DFT results

YAg2ScO4 (P2_1/m) was studied in r2SCAN meta-GGA, where its D_calc equals 5.68 g/cc, its formation energy ΔEcp relative to the most competing phases equals 19 meV per atom and its E_coh per atom equals 5.63 eV/atom.

Within r2SCAN meta-GGA, LiBe2BO4 (Pmn2_1) is found to have a D_calc of 2.96 g/cc, a formation energy ΔEcp relative to the most competing phases of 7 meV per atom and an E_coh per atom of 6.10 eV/atom.

Within r2SCAN meta-GGA, LiMgGaAlPbBi (Pm) is found to have a D_calc of 6.23 g/cc, a formation energy ΔEcp relative to the most competing phases of 44 meV per atom, an E_coh per atom of 2.70 eV/atom and a N(EF) of 0.21 per eV per atom.

InTiO3 (P-1) was studied in r2SCAN+U, where its D_calc equals 5.92 g/cc.

NbPdS3 (Pmma) was studied in r2SCAN+rVV10, where its D_calc equals 5.09 g/cc, its formation energy ΔEcp relative to the most competing phases equals 38 meV per atom, its E_coh per atom equals 4.98 eV/atom and its N(EF) equals 0.28 per eV per atom.

Within r2SCAN meta-GGA, ZrWOs (Imma) is found to have a D_calc of 14.63 g/cc, a formation energy ΔEcp relative to the most competing phases of 91 meV per atom, an E_coh per atom of 7.58 eV/atom and a N(EF) of 0.55 per eV per atom.

Within r2SCAN meta-GGA, V11Mn8Al5 (C2/m) is found to have a D_calc of 5.74 g/cc and a N(EF) of 0.57 per eV per atom.

SnMo2O8 (C2/m) (spin polarisation off) was studied in r2SCAN+U, where its D_calc equals 4.18 g/cc.

Within r2SCAN+rVV10, BaMgSn2Se6 (P21/c) is found to have a D_calc of 4.77 g/cc, a formation energy ΔEcp relative to the most competing phases of 31 meV per atom and an E_coh per atom of 3.75 eV/atom.

Y4FeTaO10 (Pmc2_1) was studied in r2SCAN+U, where its D_calc equals 5.90 g/cc, its formation energy ΔEcp relative to the most competing phases equals 250 meV per atom and its N(EF) equals 0.10 per eV per atom.

La2PdS5 (Pnma) was studied in r2SCAN+rVV10, where its D_calc equals 5.19 g/cc, its formation energy ΔEcp relative to the most competing phases equals 61 meV per atom and its E_coh per atom equals 5.23 eV/atom.

NiVTe2 (Pmna) was studied in DFT-LDA, where its D_calc equals 7.59 g/cc and its N(EF) equals 0.67 per eV per atom.

BiInO3 (Pbam) was studied in r2SCAN meta-GGA, where its D_calc equals 8.63 g/cc, its formation energy ΔEcp relative to the most competing phases equals 52 meV per atom and its E_coh per atom equals 4.16 eV/atom.

Within r2SCAN meta-GGA, BaB2C4 (Cmcm) is found to have a D_calc of 3.66 g/cc, an E_coh per atom of 6.70 eV/atom and a N(EF) of 0.034 per eV per atom.

Sr2CuTaO6 (Fm-3m) was studied in r2SCAN meta-GGA, where its D_calc equals 7.02 g/cc, its formation energy ΔEcp relative to the most competing phases equals 29 meV per atom and its E_coh per atom equals 5.88 eV/atom.

LaMn3AlN4 (P-1) was studied in r2SCAN meta-GGA, where its D_calc equals 5.85 g/cc, its formation energy ΔEcp relative to the most competing phases equals 50 meV per atom and its E_coh per atom equals 5.03 eV/atom.

Zn2ZrGeN4 (Pc) was studied in r2SCAN meta-GGA, where its D_calc equals 6.14 g/cc, its formation energy ΔEcp relative to the most competing phases equals 18 meV per atom and its E_coh per atom equals 4.67 eV/atom.

Ba4MgZnIr2O12 (P21/m) was studied in r2SCAN meta-GGA, where its D_calc equals 7.34 g/cc, its formation energy ΔEcp relative to the most competing phases equals 24 meV per atom and its E_coh per atom equals 5.12 eV/atom.

Within r2SCAN meta-GGA, Cu5MoO4 (P2_1/c) is found to have a D_calc of 6.61 g/cc, a formation energy ΔEcp relative to the most competing phases of 42 meV per atom, an E_coh per atom of 4.59 eV/atom and a N(EF) of 0.11 per eV per atom.

Within r2SCAN meta-GGA, LiGaAl2As2Se2 (Pmc2_1) is found to have a D_calc of 3.95 g/cc, a formation energy ΔEcp relative to the most competing phases of 12 meV per atom and an E_coh per atom of 3.69 eV/atom.

NiZn2Al (Pm) was studied in r2SCAN meta-GGA, where its D_calc equals 6.79 g/cc, its formation energy ΔEcp relative to the most competing phases equals 48 meV per atom, its E_coh per atom equals 3.11 eV/atom and its N(EF) equals 0.34 per eV per atom.

InTaO (P4/nmm) was studied in r2SCAN meta-GGA, where its D_calc equals 11.11 g/cc, its formation energy ΔEcp relative to the most competing phases equals 406 meV per atom, its E_coh per atom equals 5.45 eV/atom and its N(EF) equals 0.37 per eV per atom.

LaScHfO5 (Pnnm) was studied in r2SCAN meta-GGA, where its D_calc equals 7.27 g/cc, its formation energy ΔEcp relative to the most competing phases equals 220 meV per atom and its E_coh per atom equals 7.20 eV/atom.

Within r2SCAN meta-GGA, Tl2MoSe4 (Pnma) is found to have a D_calc of 6.15 g/cc, a formation energy ΔEcp relative to the most competing phases of 54 meV per atom and an E_coh per atom of 3.33 eV/atom.

Within r2SCAN meta-GGA, TiRuO4 (P2/c) is found to have a D_calc of 5.06 g/cc, a formation energy ΔEcp relative to the most competing phases of 156 meV per atom and an E_coh per atom of 5.83 eV/atom.

wurtzite-derived Mg2SbN3 was studied in r2SCAN meta-GGA, where its D_calc equals 4.35 g/cc, its formation energy ΔEcp relative to the most competing phases equals -14 meV per atom and its E_coh per atom equals 3.92 eV/atom.

Within r2SCAN+rVV10, YBiCo2Se5 (P2_1/m) is found to have a D_calc of 6.19 g/cc, a formation energy ΔEcp relative to the most competing phases of 58 meV per atom and an E_coh per atom of 4.18 eV/atom.

Within r2SCAN+rVV10, SnGeO (Cmcm) is found to have a D_calc of 6.14 g/cc, a formation energy ΔEcp relative to the most competing phases of 255 meV per atom, an E_coh per atom of 4.18 eV/atom and a N(EF) of 0.05 per eV per atom.

VRh (I41/amd) was studied in r2SCAN meta-GGA, where its D_calc equals 9.43 g/cc, its formation energy ΔEcp relative to the most competing phases equals 105 meV per atom, its E_coh per atom equals 5.39 eV/atom and its N(EF) equals 0.80 per eV per atom.

Within r2SCAN+rVV10, Mg2Fe2Se5 (P2/c) is found to have a D_calc of 4.59 g/cc, a formation energy ΔEcp relative to the most competing phases of 52 meV per atom, an E_coh per atom of 3.81 eV/atom and a N(EF) of 0.19 per eV per atom.

AgInO(AsO4) (P-1) was studied in r2SCAN+rVV10, where its D_calc equals 6.20 g/cc, its formation energy ΔEcp relative to the most competing phases equals 39 meV per atom and its E_coh per atom equals 4.15 eV/atom.

Ti8OsCu2Te (Pmmm) was studied in HSE06+D3, where its D_calc equals 7.50 g/cc and its formation energy ΔEcp relative to the most competing phases equals 73 meV per atom.